Simulation summary

formula	theory	remark	result
Yb3Ge5 contact on H-terminated diamond(100)	r²SCAN with HSE06 band edges	this method failed its lab check	electron Schottky barrier 3.93 eV; hole Schottky barrier 1.36 eV
Hg0.375Cd0.5Mg0.125S0.1875Se0.25Te0.5625/Hg0.0625Cd0.9375S0.125Se0.5625Te0.3125 heterojunction, strained to ZnTe (110)	HSE06 with spin–orbit coupling	-	CBO (Hg0.0625Cd0.9375S0.125Se0.5625Te0.3125 − Hg0.375Cd0.5Mg0.125S0.1875Se0.25Te0.5625) 0.002 eV; VBO (Hg0.375Cd0.5Mg0.125S0.1875Se0.25Te0.5625 − Hg0.0625Cd0.9375S0.125Se0.5625Te0.3125) 0.224 eV; calculated E_g(Hg0.375Cd0.5Mg0.125S0.1875Se0.25Te0.5625) 0.790 eV; calculated E_g(Hg0.0625Cd0.9375S0.125Se0.5625Te0.3125) 1.016 eV
YMg(111) (Pm-3m)/B6O(0001) (R-3m)	r²SCAN+rVV10	this method failed a lab check: work of separation	work of separation W_sep 3.97 J m-2
crystalline RuV gate on amorphous ZrO2, with 4.5 O/nm² at the interface	r²SCAN with HSE06 band edges	a learned potential made the glass; doubtful	hole Schottky barrier 3.545 eV